DFT results

Compound & Space group & System & Theory & Result \\
\hline
BaCu2O2 & I41/amd & under 9 GPa & r2SCAN & mean lattice thermal conductivity at 300 K 3.030 W/(m K); lattice thermal conductivity across the c axis at 300 K 3.423 W/(m K); lattice thermal conductivity along the c axis at 300 K 2.244 W/(m K); mean lattice thermal conductivity at 300 K with a single isotope of each element 3.041 W/(m K) \\
HfWS2Se2 & C2/m & - & rVV10 & bulk modulus 42 GPa \\
Y5ScN6 & C2/m & - & TASK & calculated smallest direct gap 1.522 eV \\
pyrite-type GeN2 & Pa-3 & - & HSE06 & calculated band gap 3.68 eV \\